Simulation summary

We ran r2SCAN+D3(BJ) on Ag1 Na1 S1 [P4/nmm, No. 129] and found that its theoretical Eg is 0.71 eV.

When Al1 Bi1 Cs1 H1 [P3m1, No. 156] is calculated with SCAN0, the theoretical direct band gap is 1.979 eV.